DFT results

Calculations on H_i in a-In-Ge-O (In:Ge = 5:1) (155-atom sample no. 2) with DD-PBE0 (remark: a learned potential made the glass; not checked against measurements; corrected for the glass's own relaxation) yield a transition level below conduction band (+1/-1, between each charge's most stable site, counting only the hydride at -1) of -1.18 eV and a transition level below conduction band (+1/-1, between each charge's most stable site) of -0.62 eV. Calculations on self-trapped holes (a peroxide at charge +2) in amorphous Ga-Zn oxide (Ga:Zn = 1:1) (on atoms within a few Å of an O site at the top of the valence band, originally bonded to Ga at 1.85 Å, Zn at 1.92 Å, Zn at 2.04 Å) with hybrid DFT (HSE06) (remark: a learned potential made the glass; not checked against measurements, and a related check on crystals missed; one site in one model) yield a transition level below conduction band (+2/0) of 2.07 eV and a transition level above valence band (+2/0) of 1.07 eV. With DD-PBE0, we obtain for O_i in a-Ga-Zn-O (Ga:Zn = 1:2) (at a site where it rests at charge 0 as a peroxide ion, with O bonded to Ga at 1.94 Å, Ga at 1.94 Å, and O bonded to Zn at 2.05 Å, Zn at 2.06 Å) (remark: a learned potential made the glass; not checked against measurements, and a related check on crystals missed; a single hole may be bound too weakly; one site in one model; a lower form exists; includes a lasting rearrangement of the glass) a transition level below conduction band (-1/-2) of 2.37 eV and a transition level above valence band (-1/-2) of 1.64 eV. Calculations on interstitial Ni in ferroelectric LiTaO3 [R3c] with DD-RSH-CAM (remark: a lower state may be missing; less sure for a partly filled d or f shell; this method missed its lab check) yield a transition level below conduction band (+2/0) of 0.19 eV. Calculations on interstitial oxygen in amorphous indium gallium zinc oxide (In:Ga:Zn = 5:1:3) (at a site where it rests at charge 0 as a peroxide ion, with O bonded to Zn at 1.97 Å, In at 2.35 Å, and O bonded to In at 2.11 Å, In at 2.16 Å) with hybrid DFT (HSE06) (remark: a learned potential made the glass; not checked against measurements, and a related check on crystals missed; a single hole may be bound too weakly; one site in one model) yield a transition level below conduction band (-1/-2) of 1.01 eV and a transition level above valence band (-1/-2) of 1.03 eV. Calculations on an interstitial O2 molecule in amorphous In-Ga-Zn oxide (In:Ga:Zn = 1:1:2) (at a site beside a void where it rests at charge 0 as a triplet O2 molecule, with O bonded to Zn at 2.38 Å, Zn at 2.41 Å, and O bonded to no metal) with DD-PBE0 (remark: a learned potential made the glass; not checked against measurements, and a related check on crystals missed; one site in one model) yield a transition level below conduction band (0/-2) of 1.12 eV, a transition level below conduction band (0/-1) of 1.06 eV and a transition level below conduction band (-1/-2) of 1.18 eV. Calculations on the point defect Re(Si) in β-silicon nitride with r2SCAN with HSE06 band edges (remark: spin-orbit coupling matters here, and is left out; less sure for a partly filled d or f shell; an unsure finite-size correction; the host's gap may be too narrow) yield a transition level below conduction band (-1/-3) of 1.46 eV and a transition level below conduction band (-3/-4) of 0.53 eV. Calculations on N on O's site in amorphous Ga-Zn oxide (Ga:Zn = 2:1) (mean over 3 sites with 2 Ga + 2 Zn around the replaced O) with hybrid DFT (HSE06) (remark: a learned potential made the glass; not checked against measurements, and a related check on crystals missed; the RPA puts such levels lower in energy) yield a transition level below conduction band (+1/-1) of 1.46 eV.